DFT results

formula & space group & functional & result \\
\hline
IrRuV₂ & #11 & r2SCAN meta-GGA & average Bader volume of V 9.2 Å³; average Bader volume of Ru 16.8 Å³; average Bader volume of Ir 19.2 Å³ \\
Cl₂Ga₂O₅Sr₃ & #19 & r2SCAN meta-GGA & average Bader volume of Sr 18.1 Å³; average Bader volume of Ga 9.2 Å³; average Bader volume of O 16.5 Å³; average Bader volume of Cl 32.0 Å³ \\
C₇H₉N₂O₄P & #2 & r2SCAN+rVV10 & average Bader volume of C 10.7 Å³; average Bader volume of H 3.7 Å³; average Bader volume of P 2.9 Å³; average Bader volume of O 17.5 Å³; average Bader volume of N 17.1 Å³ \\
DyIr2B2 & Fddd & r2SCAN meta-GGA & average Bader volume of Dy 15.9 Å³; average Bader volume of Ir 19.8 Å³; average Bader volume of B 8.5 Å³ \\